Compound, Symmetry, Case, Method, Remark, Result
fcc Ir, Fm-3m, Mg on Ir's site, DFT-PBEsol, this method missed its lab check, isotropic principal value of the elastic dipole (positive if it expands the crystal) 1.7 eV
BN, F-43m, "Cr at the B position, energetically preferred configuration in each charge state", DFT-r2SCAN, not checked against measurements, "isotropic principal value of the elastic dipole (positive if it expands the crystal) (charge +1, Fermi level at the valence band top) 23.0 eV"
fcc Co, -, substitutional Cu, RPBE, this method missed its lab check, isotropic principal value of the elastic dipole (positive if it expands the crystal) 1.2 eV
B1 TaC, -, Si at the C position, DFT-PBEsol, not checked against measurements, isotropic principal value of the elastic dipole (positive if it expands the crystal) 22.8 eV
MgO, Fm-3m, "vacancy of Mg, in its lowest form at each charge", DD-r2SCAN, not checked against measurements, "isotropic principal value of the elastic dipole (positive if it expands the crystal) (charge -2, Fermi level at the valence band top) 5.1 eV"
diamond cubic Si, Fd-3m, "substitutional Tc, energetically preferred configuration in each charge state", DD-r2SCAN, -, "isotropic principal value of the elastic dipole (positive if it expands the crystal) (charge +1, Fermi level at the valence band top) 1.9 eV"
B2 RuAl, Pm-3m, Y on Al's site, RPBE, not checked against measurements, isotropic principal value of the elastic dipole (positive if it expands the crystal) 15.6 eV
Ge-I, -, "Ru interstitial, in the lowest-energy configuration along its migration path", DFT-HSE06, the same calculation in r2SCAN missed its lab check, isotropic principal value of the elastic dipole (positive if it expands the crystal) (charge 0) 3.5 eV